Calculated properties

PET-OMat-S (machine-learned potential) predicts that rhombohedral MgFeO₃ in R-3 (+2% uniaxial strain parallel to [0001]) has an energy relative to the unstrained cell of 2.269 meV/atom and a uniaxial stress, positive in tension of 3.432 GPa.